DFT results

According to rev-vdW-DF2, the band of the Si-O stretch of OH bonded to Si (mixed with the motion of the slab's own bonds; 2 modes per cell) at the reacting site after the step O-H* + Si(nPr)Cl3 → O-SiCl3* + C3H8 on α-cristobalite SiO2(101) with 4.9 single silanols per nm² (1.6 nm² cell) (remark: the product may have lower forms) has a mean length of the stretching bonds of 1.634 Å.